harmonic transition-state theory on r²SCAN+rVV10//rev-vdW-DF2 run on decomposition of MoO2Br2* to MoOBr2* + O* over silicon-terminated Mo3Si(110) with preadsorbed hydrogen (14.8 atoms/nm²), surface cell area 1.35 nm² (remark: the same calculation in rev-vdW-DF2 missed its lab check on clean surfaces' barriers; the layer rearranges into a higher form than its reference, and a lower one may exist; the barrier may be too high, as the path starts above the reactants' lowest state; may be too fast, as any rise to the separated fragments isn't counted) finished: log10 of the forward rate constant in s⁻¹ (200 °C) = -1.4, log10 of the forward rate constant in s⁻¹ (300 °C) = 1.1, log10 of the forward rate constant in s⁻¹ (400 °C) = 2.9
hybrid DFT (HSE06) run on α-Al2O3 (space group R-3c), Cd on Al's site, charge +1, spin 1, about C3 symmetry, nucleus: O with 3 Al at 1.88 to 2.01 Å and 1 Cd at 2.15 Å, with the most spin, mean of 3 alike finished: principal ¹⁷O hyperfine value (smallest in size) = 7.60 MHz, principal ¹⁷O hyperfine value (middle in size) = 7.80 MHz, principal ¹⁷O hyperfine value (largest in size) = -63.8 MHz, core-polarization part of the isotropic ¹⁷O hyperfine coupling = 20.0 MHz
optB88-vdW//rev-vdW-DF2 run on bond cleavage in HCN* forming CH* + N* on Si-terminated tetragonal WSi2(112) after preadsorption of 12.1 N atoms nm⁻², surface cell area 1.24 nm² (remark: the same calculation in rev-vdW-DF2 missed its lab check on clean surfaces' barriers; the layer has a lower arrangement that the search missed; the barrier may be too high, as the path starts above the reactants' lowest state; the saddle has no imaginary mode on a rigid slab; the surface itself rearranges; counts from the reactant's rearranged layer; the top may be too high, as its layer is in a higher form than the reactant's; may include a further rebuilding of the surface; a lower path, on which other bonds change too, may exist; the barrier may be too low, as DFT didn't follow the whole path; any barrier to entering the layer is left out) finished: energy of the transition state relative to the gas-phase reactant = -0.34 eV
optB86b-vdW on r²SCAN geometries run on Ta2N (space group P-31m), Y migration by the vacancy mechanism, on Ta's site, paired with a vacancy of Ta (remark: the same calculation in r2SCAN missed its lab check) finished: activation energy of diffusion at a fixed vacancy concentration = 3.48 eV
TASK on r²SCAN geometries run on MgZnO2 (Pmc21) with Cl on 1.56% of the O sites (6.6×10²⁰ cm⁻³), ordered alloy, periodic array of neutral dopants, site beside 2 Mg and 2 Zn, at the undoped r2SCAN lattice, site symmetry m, no spin-orbit coupling (remark: not checked against measurements; another form is close in energy, and other methods may prefer it) finished: dopant scattering potential for electrons (rms matrix element times cell volume, between states 0.56 Å⁻¹ apart and 0.78 eV from the band edge) = 63 eV Å³
BEEF-vdW on rev-vdW-DF2 geometries run on clean MgO(100) surface, ordered monolayer of the sulfonic acid C10H5F17O3S (R-SO3H → RSO3* + H*, R = 1H,1H,2H,2H-perfluorodecyl, H* on a surface anion), grafting density 2.84 molecules/nm², 1 per simulation cell (remark: this kind of calculation missed its lab check; such changes were mostly too negative) finished: change in work function on coating (the step in the vacuum level, with no band bending) = 1.94 eV
DFT (r2SCAN) run on Ge (Fd-3m) with O on 3.12% of the Ge sites (1.4×10²¹ cm⁻³), periodic array of neutral dopants, at the undoped r2SCAN lattice, site symmetry mm2, no spin-orbit coupling, conduction band edge taken at L (remark: not checked against measurements; the host is distorted throughout the cell; another form is close in energy, and other methods may prefer it; its carriers are neither clearly free nor bound; the valence band edge is ill-defined) finished: theoretical mean energy of the impurity band in the gap (above the valence band edge) = 0.14 eV, theoretical bottom of the impurity band in the gap (above the valence band edge) = -0.22 eV, theoretical top of the impurity band in the gap (above the valence band edge) = 0.60 eV, filling of the impurity band in the gap = 3 %, share on O of the impurity band in the gap = 3 %, share on O's neighbors of the impurity band in the gap = 37 %
DFT (r2SCAN) run on amorphous gallium zinc oxide with an atomic Ga:Zn ratio of 5:1, O atom (neighbours Ga at 1.82 Å (which has 4 O), Ga at 1.84 Å (5 O), Ga at 2.31 Å (5 O); 3.41 Å from the defect) at an O vacancy holding one H (charge +1; as H on metal; the missing O was bonded to 3 Ga; nearest metals Ga at 1.6 Å, Ga at 1.9 Å, Ga at 2.3 Å, Ga at 3.2 Å and Ga at 3.6 Å) (remark: not checked against measurements; a learned potential made the glass; includes a lasting rearrangement of the glass; without the cell's charged background, about 0.2 eV higher per unit of positive charge; with the core hole its sign may differ) finished: initial-state O 1s binding-energy shift (relative to its element's mean in the defect-free film) = -0.59 eV, initial-state O 1s binding-energy shift (relative to the same atom without the defect) = 0.91 eV
DFT (r2SCAN) run on InGaZnO4 (space group P2/m), Li on Zn's site next to N on O's site, with its cations ordered, on the O site with 2 Ga + 2 Zn neighbours at a mean 2.03 Å, net spin 0 μB at charge 0 and 1 μB at charge -1, in a metastable form at charge 0 (remark: one charge is never the lowest (negative U); a lower electronic state was found; one charge would lose its carrier to a band; such values missed their lab check) finished: relaxation energy (charge 0, from the geometry of charge -1) = 0.39 eV, Huang Rhys factor (charge 0, from the geometry of charge -1) = 8.9, effective phonon energy (charge 0, along the 0/-1 configuration coordinate) = 24 meV, relaxation energy (charge -1, from the geometry of charge 0) = 0.47 eV, Huang Rhys factor (charge -1, from the geometry of charge 0) = 11, effective phonon energy (charge -1, along the 0/-1 configuration coordinate) = 30 meV
harmonic transition-state theory on RPBE//rev-vdW-DF2 run on the reaction Ir(MeCp)(cod)* → Ir(cyclo[CCH2CH2CHCHCH2CH2CH])(MeCp)* + H* on Ir(111) precovered with 3.7 NH per nm², 1.61 nm² cell, cod: 1,5-cyclooctadiene (remark: the layer has a lower arrangement that the search missed; the search may have missed a lower arrangement of the layer; may be too fast, as any rise to the separated fragments isn't counted; the reactant is unbound in this method, so this means little) finished: log10 of the forward rate constant in s⁻¹ (200 °C) = -3.4, log10 of the forward rate constant in s⁻¹ (300 °C) = -0.6, log10 of the forward rate constant in s⁻¹ (400 °C) = 1.4
DD-PBE0 on HSE06 geometries run on HfO2 (space group Pca21), silicon-yttrium pair (Si(Hf)–Y(Hf)), charge 0, spin 1/2, about C1 symmetry, nucleus: Hf with 7 O at 1.99 to 2.24 Å, 1.99 Å from the atom with the most spin (remark: a lower, rearranged state exists; the electron may be partly the host's own; the isotropic part lacks core polarization) finished: isotropic ¹⁷⁷Hf hyperfine coupling a = -22.8 MHz, axial ¹⁷⁷Hf hyperfine coupling b (A∥ = a + 2b) = -0.64 MHz
r²SCAN+rVV10 run on Ta(110) whose terrace holds 4.9 Cl atoms per nm², etch step *TaO + *Cl → TaOCl(g) (the Ta is an adatom, and takes Cl from the terrace), 1.23 nm² surface cell (remark: not checked against measurements; other bonds change too; the open-shell product is less sure) finished: reaction energy (to the separated products) = 5.75 eV, desorption energy of the gaseous product = 5.72 eV, desorption energy of the gaseous product (from its lowest adsorbed form found) = 5.91 eV
DFT (r2SCAN) run on amorphous indium gallium zinc oxide with an atomic ratio of In:Ga:Zn = 2:3:1, O atom (bonded to 1 In and 2 Ga; 3.36 Å from the defect) at interstitial H (charge +1; as a hydroxyl; nearest metals Zn at 2.3 Å, Ga at 2.6 Å, In at 2.6 Å, In at 2.7 Å and Ga at 2.9 Å) (remark: not checked against measurements; a learned potential made the glass; without the cell's charged background, about 0.2 eV higher per unit of positive charge; with the core hole its sign may differ) finished: initial-state O 1s binding-energy shift (relative to its element's mean in the defect-free film) = 0.06 eV, initial-state O 1s binding-energy shift (relative to the same atom without the defect) = 0.00 eV
HSE06-D3//r²SCAN+rVV10 run on ZnEt2 adsorbed on hydroxylated monoclinic ZrO2(-111), with 2.3 terminal OH, 2.3 bridging OH and 2.3 H2O per nm², molecular adsorption, coverage 0.75 nm⁻² (remark: not checked against measurements) finished: adsorption energy (negative if bound) = -1.08 eV
harmonic transition-state theory on r²SCAN+rVV10//rev-vdW-DF2 run on the reaction Al(CH3)3* → Al(CH3)2* + CH3* on Ru(0001) precovered with 9.8 O per nm², 1.02 nm² cell (remark: the same calculation in rev-vdW-DF2 missed its lab check on clean surfaces' barriers; any barrier to entering the layer is left out; no saddle, as the path falls straight to the products; may be too fast, as any rise to the separated fragments isn't counted) finished: log10 of the reaction probability per collision from the gas (300 °C, if the layer doesn't block it) = 0.0
HSE06 (relaxed in HSE06) + transition-state theory with r²SCAN prefactors run on interstitial H in amorphous In2O3 (in cells of 150 atoms), 150-atom supercell, sample 2 (remark: a learned potential made the glass; the activation energy is too high, to judge by measurements on In-Ga-Zn oxides) finished: log10 of the defect's diffusivity in cm²/s (charge +1, at 100 °C) = -20.6, log10 of the defect's diffusivity in cm²/s (charge +1, at 200 °C) = -16.5, log10 of the defect's diffusivity in cm²/s (charge +1, at 300 °C) = -13.9, log10 of the defect's diffusivity in cm²/s (charge +1, at 400 °C) = -12.1